{"formula": "CoCuCr₂O₈", "sg": "C2/m", "xc": "r2SCAN", "remark": "doubtful: it includes the strain energy of another functional's geometry", "formation energy referenced to the Cmcm phases of CuCrO₄ and CoCrO₄ [meV/atom]": -23.28}